Calculated properties

[ωB97M-V without VV10//ωB97X-D3(BJ)] gaseous GeMe2(vinyl), name: dimethyl(vinyl)germanium (remark: not checked against measurements): mean static electronic polarizability volume α′ = 13.2 Å^3
[transition-state theory on HSE06-D3(BJ)//r2SCAN+rVV10] Si(111), with one H on each top Si atom, reaction Si-H* + MoO2Cl2 → Si-MoO2Cl* + HCl (ligand exchange on a hydrogen-ended surface), 1.15 nm² cell (remark: not checked against measurements): lg(k/s⁻¹), adsorbed state → TS, at 300 °C = 0.9, lg(k/s⁻¹), adsorbed state → TS, at 400 °C = 2.6
[PBE0-D3(BJ)] the gas-phase reaction AlBr3(OMe2) → AlBr3 + Me2O (remark: this method missed its lab check): ΔH_diss(298 K) of the bond = 125.3 kJ mol⁻¹, ΔrS(298 K, 1 bar) = 155 J/(mol K)
[RPBE//rev-vdW-DF2] CH2CHC(O)CHCHCHC on the (111) surface of rhodium (remark: the same calculation in rev-vdW-DF2 missed its lab check): ΔE_form with CH4, H2O and H2 gases as the energy reference = 9.40 eV